## gas-phase oxidative addition Ir(EtCp) + Cl2 → Ir(EtCp)Cl2
CCSD(T)//ωB97X-D3(BJ) results
remark: the same calculation in ωB97M-V missed its lab check on transition metals' reaction enthalpies; strong spin-orbit coupling is left out
reaction enthalpy at 298 K: -609.9 kJ/mol

## the gas-phase protolysis RuHF4 + H2 → RuH2F3 + HF
r2SCAN-D4//ωB97X-D3(BJ) results
remark: the same calculation in ωB97M-V missed its lab check on transition metals' reaction enthalpies; a species has a lower, rearranged form; a species is a high-lying doublet, not what would really form
reaction enthalpy at 298 K: 129.4 kJ/mol

## the gas-phase protolysis MoF6 + HBr → MoBrF5 + HF
CCSD(T)//ωB97X-D3(BJ) results
remark: the same calculation in ωB97M-V missed its lab check on transition metals' reaction enthalpies
reaction enthalpy at 298 K: 23.4 kJ/mol

## gas-phase abstraction reaction of Si(CH$_{3}$)$_{4}$ with NH$_{2}$ to give Si(CH$_{2}$)(CH$_{3}$)$_{3}$ and NH$_{3}$
r2SCAN-D4//ωB97X-D3(BJ) results
reaction enthalpy at 298 K: -24.3 kJ/mol

## gas-phase ligand exchange Rh(Me-amd)(CO)2 + Si2H6 → RhH(CO)2 + CH3NC(CH3)N(CH3)SiH2SiH3, Me-amd: N,N'-dimethylacetamidinate
PBE0-D3(BJ)//ωB97X-D3(BJ) results
remark: not checked against measurements
reaction enthalpy at 298 K: 76.5 kJ/mol

## the gas-phase protolysis BCl(OH)2 + H2O → B(OH)3 + HCl
ωB97M-V//ωB97X-D3(BJ) results
reaction enthalpy at 298 K: -42.7 kJ/mol
Gibbs energy of reaction at 100 °C and 1 bar: -37.6 kJ/mol
Gibbs energy of reaction at 200 °C and 1 bar: -36.3 kJ/mol
Gibbs energy of reaction at 300 °C and 1 bar: -35.0 kJ/mol
Gibbs energy of reaction at 400 °C and 1 bar: -33.7 kJ/mol

## gas-phase formation of ScBrCl$_{2}$ and HCl from ScCl$_{3}$ and HBr by protonolysis
r2SCAN-D4//ωB97X-D3(BJ) results
remark: the same calculation in ωB97M-V missed its lab check on transition metals' reaction enthalpies
reaction enthalpy at 298 K: -0.4 kJ/mol

## gas-phase reaction CF2C(OH)CHC(CF3)OH → CF2C(O)CHC(CF3)OH + H
PBE0-D3(BJ) results
remark: not checked against measurements
reaction enthalpy at 298 K: 280.3 kJ/mol
reaction entropy at 298 K and 1 bar: 113 J/(mol K)

## the gas-phase protolysis RuHCl(CO)3 + H2 → RuH2(CO)3 + HCl
CCSD(T)//ωB97X-D3(BJ) results
remark: the same calculation in ωB97M-V missed its lab check on transition metals' reaction enthalpies
reaction enthalpy at 298 K: 83.4 kJ/mol

## gas-phase insertion Mo((CH3)3CN)2Cl2 + SiH2 → Mo((CH3)3CN)2(SiH2Cl)Cl
ωB97M-V//ωB97X-D3(BJ) results
remark: this method missed its lab check on transition metals' reaction enthalpies
reaction enthalpy at 298 K: -228.1 kJ/mol
Gibbs energy of reaction at 100 °C and 1 bar: -168.3 kJ/mol
Gibbs energy of reaction at 200 °C and 1 bar: -151.6 kJ/mol
Gibbs energy of reaction at 300 °C and 1 bar: -134.9 kJ/mol
Gibbs energy of reaction at 400 °C and 1 bar: -118.3 kJ/mol

## gas-phase reaction MoCp2 + SiH(OSiH3)3 → MoH(Si(OSiH3)3)Cp2, second reactant: a molecular model of a hydride; surface modeled: silica
ωB97M-V//ωB97X-D3(BJ) results
remark: not checked against measurements
reaction enthalpy at 298 K: -158.4 kJ/mol
Gibbs energy of reaction at 100 °C and 1 bar: -77.2 kJ/mol
Gibbs energy of reaction at 200 °C and 1 bar: -56.3 kJ/mol
Gibbs energy of reaction at 300 °C and 1 bar: -35.8 kJ/mol
Gibbs energy of reaction at 400 °C and 1 bar: -15.6 kJ/mol

## gas-phase ligand exchange Sn(CH3)4 + Si(CH3)3(N(CH3)2) → Sn(N(CH3)2)(CH3)3 + Si(CH3)4
ωB97M-V//ωB97X-D3(BJ) results
remark: not checked against measurements
reaction enthalpy at 298 K: 38.0 kJ/mol
Gibbs energy of reaction at 100 °C and 1 bar: 40.1 kJ/mol
Gibbs energy of reaction at 200 °C and 1 bar: 40.6 kJ/mol
Gibbs energy of reaction at 300 °C and 1 bar: 41.0 kJ/mol
Gibbs energy of reaction at 400 °C and 1 bar: 41.4 kJ/mol

## the gas-phase protolysis Ta(CH3O)2I3 + CH3OH → Ta(CH3O)3I2 + HI
PBE0-D3(BJ)//ωB97X-D3(BJ) results
remark: the same calculation in ωB97M-V missed its lab check on transition metals' reaction enthalpies
reaction enthalpy at 298 K: -13.0 kJ/mol

## gas-phase formation of Mo(NH$_{2}$)$_{2}$F$_{4}$ and HF from Mo(NH$_{2}$)F$_{5}$ and NH$_{3}$ by protonolysis
CCSD(T)//ωB97X-D3(BJ) results
remark: the same calculation in ωB97M-V missed its lab check on transition metals' reaction enthalpies
reaction enthalpy at 298 K: 8.4 kJ/mol

## gas-phase reaction of Pt(CH$_{3}$)$_{2}$(CO) with GeH$_{4}$ giving the oxidative-addition product PtH(GeH$_{3}$)(CH$_{3}$)$_{2}$(CO)
r2SCAN-D4//ωB97X-D3(BJ) results
remark: the same calculation in ωB97M-V missed its lab check on transition metals' reaction enthalpies; a species has a lower, rearranged form; the bond is only partly broken in the product
reaction enthalpy at 298 K: -76.5 kJ/mol

## homogeneous gas-phase silylation step MoOF$_{4}$ + SiH$_{2}$Cl$_{2}$ → MoO(SiHCl$_{2}$)F$_{3}$ + HF
r2SCAN-D4//ωB97X-D3(BJ) results
remark: not checked against measurements
reaction enthalpy at 298 K: 113.1 kJ/mol

## bimolecular gas-phase exchange WH(CH$_{3}$)$_{5}$ + BH$_{3}$ → WH$_{2}$(CH$_{3}$)$_{4}$ + BH$_{2}$CH$_{3}$
ωB97M-V//ωB97X-D3(BJ) results
remark: not checked against measurements
reaction enthalpy at 298 K: -64.3 kJ/mol
Gibbs energy of reaction at 100 °C and 1 bar: -76.9 kJ/mol
Gibbs energy of reaction at 200 °C and 1 bar: -80.0 kJ/mol
Gibbs energy of reaction at 300 °C and 1 bar: -83.0 kJ/mol
Gibbs energy of reaction at 400 °C and 1 bar: -85.9 kJ/mol

## gas-phase reaction Al(CH$_{3}$CH(CH$_{3}$)O)(CH$_{3}$O)(CH$_{3}$) + CH$_{3}$OH → Al(CH$_{3}$CH(CH$_{3}$)O)(CH$_{3}$O)$_{2}$ + CH$_{4}$
PW6B95-D3(BJ)//ωB97X-D3(BJ) results
reaction enthalpy at 298 K: -130.5 kJ/mol

## the gas-phase ligand exchange Ni(EtCp)2 + AlCl3 → Ni(EtCp)Cl + Al(EtCp)Cl2
PBE0-D3(BJ)//ωB97X-D3(BJ) results
remark: not checked against measurements
reaction enthalpy at 298 K: 42.8 kJ/mol

## gas-phase abstraction Ir(Me-amd)(CO)$_{2}$ + CH$_{3}$ → Ir(CH$_{3}$NC(CH$_{2}$)NCH$_{3}$)(CO)$_{2}$ + CH$_{4}$, Me-amd: N,N'-dimethylacetamidinate
PW6B95-D3(BJ)//ωB97X-D3(BJ) results
remark: the same calculation in ωB97M-V missed its lab check on transition metals' reaction enthalpies
reaction enthalpy at 298 K: -45.4 kJ/mol

## gas-phase reaction Hf(CH3O)3Cp + SiH(OSiH3)3 → HfH(CH3O)2Cp + Si(OCH3)(OSiH3)3, second reactant: a molecular model of a hydride; surface modeled: silica
ωB97M-V//ωB97X-D3(BJ) results
remark: not checked against measurements
reaction enthalpy at 298 K: 27.9 kJ/mol
Gibbs energy of reaction at 100 °C and 1 bar: 23.7 kJ/mol
Gibbs energy of reaction at 200 °C and 1 bar: 22.6 kJ/mol
Gibbs energy of reaction at 300 °C and 1 bar: 21.4 kJ/mol
Gibbs energy of reaction at 400 °C and 1 bar: 20.2 kJ/mol

## oxidative addition reaction RhCl3 + CH4 → RhH(CH3)Cl3 in the gas phase
ωB97M-V//ωB97X-D3(BJ) results
remark: this method missed its lab check on transition metals' reaction enthalpies; a ground state's spin is unsure; a species has a lower, rearranged form; a species is a high-lying triplet, not what would really form
reaction enthalpy at 298 K: 115.6 kJ/mol
Gibbs energy of reaction at 100 °C and 1 bar: 160.5 kJ/mol
Gibbs energy of reaction at 200 °C and 1 bar: 172.4 kJ/mol
Gibbs energy of reaction at 300 °C and 1 bar: 184.0 kJ/mol
Gibbs energy of reaction at 400 °C and 1 bar: 195.3 kJ/mol

## bimolecular gas-phase exchange SiH$_{3}$N(CH$_{3}$)$_{2}$ + SnCl$_{4}$ → SiH$_{2}$ClN(CH$_{3}$)$_{2}$ + SnHCl$_{3}$
PW6B95-D3(BJ)//ωB97X-D3(BJ) results
remark: not checked against measurements
reaction enthalpy at 298 K: -44.0 kJ/mol

## gas-phase formation of GeH$_{3}$SCH$_{3}$ and H$_{2}$ from GeH$_{4}$ and CH$_{3}$SH by protonolysis
r2SCAN-D4//ωB97X-D3(BJ) results
reaction enthalpy at 298 K: -31.6 kJ/mol

## gas-phase formation of Al(CH$_{3}$CH$_{2}$O)(CH$_{3}$)$_{2}$ and HCl from Al(CH$_{3}$)$_{2}$Cl and CH$_{3}$CH$_{2}$OH by protonolysis
CCSD(T)//ωB97X-D3(BJ) results
reaction enthalpy at 298 K: 25.7 kJ/mol

## gas-phase formation of Si(NH$_{2}$)$_{2}$(OCH$_{3}$)$_{2}$ and CH$_{3}$OH from Si(NH$_{2}$)(OCH$_{3}$)$_{3}$ and NH$_{3}$ by protonolysis
r2SCAN-D4//ωB97X-D3(BJ) results
reaction enthalpy at 298 K: 45.9 kJ/mol

## the gas-phase ligand exchange Pt(CH3)3Cp + Al(CH3)3 → Pt(CH3)4 + Al(CH3)2Cp
ωB97M-V//ωB97X-D3(BJ) results
remark: not checked against measurements
reaction enthalpy at 298 K: 128.2 kJ/mol
Gibbs energy of reaction at 100 °C and 1 bar: 124.9 kJ/mol
Gibbs energy of reaction at 200 °C and 1 bar: 123.5 kJ/mol
Gibbs energy of reaction at 300 °C and 1 bar: 122.1 kJ/mol
Gibbs energy of reaction at 400 °C and 1 bar: 120.6 kJ/mol

## bimolecular gas-phase exchange Zr(CH$_{3}$)Cl$_{3}$ + Al(CH$_{3}$)$_{3}$ → Zr(CH$_{3}$)$_{2}$Cl$_{2}$ + Al(CH$_{3}$)$_{2}$Cl
r2SCAN-D4//ωB97X-D3(BJ) results
remark: not checked against measurements
reaction enthalpy at 298 K: 26.4 kJ/mol

## exchange reaction InF3(g) + SiCl(CH3)3(g) → InClF2(g) + SiF(CH3)3(g)
CCSD(T)//ωB97X-D3(BJ) results
remark: not checked against measurements
reaction enthalpy at 298 K: -103.4 kJ/mol

## the gas-phase oxidative addition Ir(acac)(cod) + SiH2Cl2 → IrH(SiHCl2)(acac)(cod), acac: acetylacetonate, cod: 1,5-cyclooctadiene
ωB97M-V//ωB97X-D3(BJ) results
remark: this method missed its lab check on transition metals' reaction enthalpies
reaction enthalpy at 298 K: -82.1 kJ/mol
Gibbs energy of reaction at 100 °C and 1 bar: -14.0 kJ/mol
Gibbs energy of reaction at 200 °C and 1 bar: 5.0 kJ/mol
Gibbs energy of reaction at 300 °C and 1 bar: 23.9 kJ/mol
Gibbs energy of reaction at 400 °C and 1 bar: 42.7 kJ/mol

## the gas-phase protolysis Hf(NH2)2Cl2 + NH3 → Hf(NH2)3Cl + HCl
CCSD(T)//ωB97X-D3(BJ) results
remark: the same calculation in ωB97M-V missed its lab check on transition metals' reaction enthalpies
reaction enthalpy at 298 K: 90.2 kJ/mol

## gas-phase protolysis Ni(CH2CHCH2)Cp + HBr → NiCpBr + CH3CHCH2
PW6B95-D3(BJ)//ωB97X-D3(BJ) results
remark: the same calculation in ωB97M-V missed its lab check on transition metals' reaction enthalpies
reaction enthalpy at 298 K: -93.6 kJ/mol